First-principles data

DFT-LDA run on Mn substituting for Al at the Σ9 (221)[1-10] symmetric tilt grain boundary in CsCl-type RuAl, 3.75 solute atoms per nm² (remark: the solute's site lies off the boundary plane) finished: μ(Mn solute) = 2.62 μ_B